Calculated properties

PBEsol ΔSCF on r2SCAN+rVV10 geometries predicts that a surface Si atom (bonded to 3 O, and to F of the adsorbate; 1.1 Å below the adsorbate-free surface's top heavy atom) beside reacted F2 (split into FHO (with OH from the slab, with no bond to the surface) and F (on Si)) on (0001) face of low quartz (α-SiO2), terminated by geminal silanols at 9.7 per nm² (coverage = 0.70/nm2) (remark: its lab check passed, but had no case like this; other products may be lower) has a Si 2p3/2 core ionization energy (relative to the vacuum level of the surface with no adsorbate, calibrated using one experimental peak) of 108.91 eV and a Si 2p3/2 binding energy shift relative to the substrate peak of 0.48 eV.